First-principles data

crystal & symmetry & functional & result & experiment \\
\hline
YScSe2 & R3m, #160 & r²SCAN, for the best-conducting or the mean polarisation & energy of the lowest-lying plasmon mode for the most conducting or the mean polarization 17.70 eV & - \\
cuprous bromide & P4/nmm, #129 & r²SCAN & clamped-ion dielectric permittivity ε(∞) 4.35; lowest optical phonon frequency ω_opt(Γ) 40 cm-1; highest optical phonon frequency for q → 0 including the nonanalytic term 181 cm-1 & CuBr (phase not stated): electronic permittivity = 4.06 (background dielectric constant at exciton resonance) \\
BaCuTe2 & P4/nmm & LDA & magnetic moment 0.00 μB per atom & - \\
Pb2InS2Cl & P3m1 & r²SCAN with spin-orbit coupling & r2SCAN Rashba coefficient αR at the valence band maximum 0.36 eV Å; valley splitting energy at the top of the valence band with the r2SCAN meta-GGA 0.000 meV & - \\
ZrVO3(PO4) & R-3, #148 & r²SCAN, of the electrons alone, at long wavelengths & refractive index n 1.774; refractive index anisotropy (Δn) 0.003 & - \\
Na2PdP2 & Cmcm, #63 & r²SCAN+rVV10 & cell volume per atom 20.9 Å^3/atom & - \\
Li2ScP2 & P-3m1, #164 & the learned potential PET-MAD, at its own relaxed structure and not DFT's & equilibrium volume predicted by a machine-learned interatomic potential 17.19 Å^3/atom; E_f (MLIP energies, MLIP-relaxed geometries) -0.970 eV per atom; MLIP energy above competing phases (MLIP-relaxed structures) 157 meV per atom & - \\
L12 TiPd3 & Pm-3m & r²SCAN & electrical resistivity at 300 K 12.8 μΩ·cm & - \\
CaCu2Cd3 & P6/mmm & r²SCAN & cell volume per atom 20.2 Å^3/atom & - \\
K2NiF4-type distrontium titanate & - & r²SCAN, averaged at 300 K & average hole effective mass 1.74 m0 & - \\
Mn2PdH & I-4m2, #119 & r²SCAN & rms Fermi velocity 5.14 10⁵ m/s; ω_p²(majority spin) − ω_p²(minority spin) 6.2 eV² & - \\
PtSi2As2 & Cc, #9 & r²SCAN & cell volume per atom 18.9 Å^3/atom & - \\